DFT results

rVV10 predicts that C6H13ClN2 (space group Cmc21) (external pressure of 3 GPa) has a computed direct band gap of 4.610 eV.

DFT (PBEsol) gives Ba2CdSe2F2 (space group P-4m2) (+2.4% shear strain between [100] and [001]) a computed direct band gap of 1.891 eV.

DFT-LDA gives SnGe4Se4Te (space group R3m) a computed direct band gap of 0.471 eV.

PBE0 gives Ba2Hf2ZrO8 (space group C2/m) a computed direct band gap of 6.526 eV.

MN15 predicts that Ba2CuInO3S (space group P4/nmm) has a computed direct band gap of 3.373 eV and a 50th-percentile optical transition energy of 9.694 eV.

r2SCAN meta-GGA predicts that BAl6P2As5 (space group Imm2) (+0.5% (001) biaxial strain) has a computed direct band gap of 0.963 eV.

TPSSh predicts that C10H10O4Se2 (space group P-1) has a computed direct band gap of 3.836 eV.

MN15 gives InAl4As4Sb (space group I-4m2) (+2.4% biaxial strain in the (001) plane) a computed direct band gap of 2.650 eV.